Calculated properties

Ti<sub>2</sub>GaP (space group R-3m) / DFT-r2SCAN (remark: without LO-TO splitting) / maximum zone-center phonon frequency (no LO-TO splitting): 425 1/cm
NaAcSbH (space group P-6m2), +2% uniaxial strain along [0001], other dimensions held / rVV10 (remark: without LO-TO splitting) / maximum zone-center phonon frequency (no LO-TO splitting): 761 1/cm